Computed values

| formula | case | method | remark | result |
|---|---|---|---|---|
| OH-terminated amorphous Al<sub>2</sub>O<sub>3</sub> (7.2 OH nm⁻²) | reaction O-H* + HfCp(OMe)3 → O-Hf(OMe)3* + CpH (HfCp(OMe)3 = (cyclopentadienyl)trimethoxohafnium), simulation cell cross-section 1.11 nm² | r2SCAN+rVV10 | crowded by its periodic images; one patch of a glass that a learned potential made; other bonds change too; the slab has a lower form | H–C separation at the saddle point for the bond that forms 1.33 Å; Hf–O separation at the saddle point for the bond that forms 2.24 Å; d<sub>TS</sub>(O–H) of the bond cleaved in the reaction 1.30 Å; minimum possible magnitude of the transition state's imaginary frequency 889 cm^-1 |
| a-Si<sub>3</sub>N<sub>4</sub> with 4.3 NH<sub>2</sub>/nm² and 4.3 NH/nm² | reaction N-H* + hexyne → N-(hexyne·H)* (hexyne = 3-hexyne), simulation cell cross-section 1.16 nm² | r2SCAN+rVV10 | one patch of a glass that a learned potential made; the slab has a lower form | H–C separation at the saddle point for the bond that forms 1.93 Å; C–N separation at the saddle point for the bond that forms 1.87 Å; d<sub>TS</sub>(N–H) of the bond cleaved in the reaction 1.05 Å; minimum possible magnitude of the transition state's imaginary frequency 268 cm^-1; ZPE contribution to the energy of the transition state measured from the separated reactants 0.04 eV |
| OH-terminated amorphous SiO<sub>2</sub> (4.1 OH nm⁻²) | reaction O-H* + AlMe3 → O-AlMe2* + CH4 (AlMe3 = trimethylaluminium), simulation cell cross-section 1.45 nm² | r2SCAN+rVV10 | one patch of a glass that a learned potential made; the slab has a lower form | H–C separation at the saddle point for the bond that forms 1.46 Å; Al–O separation at the saddle point for the bond that forms 2.98 Å; d<sub>TS</sub>(O–H) of the bond cleaved in the reaction 1.19 Å; d<sub>TS</sub>(Al–C) of the bond cleaved in the reaction 2.09 Å; minimum possible magnitude of the transition state's imaginary frequency 798 cm^-1; ZPE contribution to the energy of the transition state measured from the separated reactants -0.04 eV |